DFT results

When CuAl2Ru2 (P4/m, No. 83) is calculated with PBEsol, the electronic density of states near the Fermi level (within about 0.4 eV) is 0.642 states/eV per atom. We ran HSE06 on selenium incorporated on the tellurium sublattice (next to 1 Ag and 3 Pt) in Pt3Ag3Te8 (R-3m, No. 166) (1 in every 16 substituted) and found that its electronic density of states near the Fermi level (within about 0.4 eV) is 0.385 states/eV per atom. We ran LDA on Ti4Ag4Cu4AlGa3 (P-43m, No. 215) and found that its electronic density of states near the Fermi level (within about 0.4 eV) is 0.605 states/eV per atom. We ran PBEsol on ZrNi6Sb (P4/mmm, No. 123) and found that its electronic density of states near the Fermi level (within about 0.4 eV) is 0.542 states/eV per atom. When BaAgAlH6 (F-43m, No. 216) is calculated with TPSS, the electronic density of states near the Fermi level (within about 0.4 eV) is 0.043 states/eV per atom. When a neutral vacancy on the lanthanum sublattice (6-fold site) in La5B2N4O2 (P-1, No. 2) (simulation box of 26 atoms) is calculated with HSE06, the electronic density of states near the Fermi level (within about 0.4 eV) is 0.119 states/eV per atom. We ran PBEsol on scandium incorporated on the zirconium sublattice in Zr2Pd9Ge (P4/mmm, No. 123) (1 in every 4 substituted) (remark: doubtful: the average over energy may be far from the value at the Fermi level itself, and can even change the other way) and found that its electronic density of states near the Fermi level (within about 0.4 eV) is 0.266 states/eV per atom. We ran HSE06 on the neutral hydrogen interstitial in Mg4RhCu3 (P4/mmm, No. 123) (simulation box of 32 atoms) and found that its electronic density of states near the Fermi level (within about 0.4 eV) is 0.314 states/eV per atom. When germanium incorporated on the aluminum sublattice in SrTiPt2Al (I-4m2, No. 119) (1 in every 5 substituted) is calculated with PBEsol, the electronic density of states near the Fermi level (within about 0.4 eV) is 0.851 states/eV per atom. When Zn substituting for Mg in MgNi4Sb (F-43m) (1 in 4) is calculated with LDA, the electronic density of states near the Fermi level (within about 0.4 eV) is 1.004 states/eV per atom. When neutral molybdenum on the tellurium site (site 3 of 4) in Mo3VTe8 (Imm2, No. 44) (simulation box of 24 atoms) is calculated with r²SCAN+rVV10, the electronic density of states near the Fermi level (within about 0.4 eV) is 0.388 states/eV per atom, the spin polarization near E_F is -3.16 %, the total magnetization of the cell is 2.419 μB and the largest local spin magnetic moment μ_spin is 1.406 μB. We ran OFR2 on a neutral Pd vacancy in Sc3Pd2In3 (P-62m) (24-atom cell) and found that its electronic density of states near the Fermi level (within about 0.4 eV) is 0.631 states/eV per atom.